Computed values

crystal & case & functional & remark & log10 of the site-normalised net rate (s⁻¹) at 150 °C, parallel reactions not considered & log10 of the site-normalised net rate (s⁻¹) at 250 °C, parallel reactions not considered & log10 of the site-normalised net rate (s⁻¹) at 350 °C, parallel reactions not considered & log10 of the site-normalised net rate (s⁻¹) at 450 °C, parallel reactions not considered \\
\hline
methylated amorphous SiO2 (a model of SiOCH), with 2.8 Si-CH3 and 1.4 OH per nm² & reaction C5HF6O2* + H2 → Hhfac + H* at a full inhibitor layer of hexafluoroacetylacetone (enol) (bound by Hhfac + OH* → C5HO2F6* + H2O; 0.7 per nm²), 1.45 nm² cell, gas at 10 Pa & transition-state theory on ωB97M-V//r2SCAN+rVV10 & r2SCAN+rVV10 missed its lab check on layers' densities and losses; one patch of a glass that a learned potential made; the slab may have a lower form & -22.3 & -17.7 & -14.7 & -12.4 \\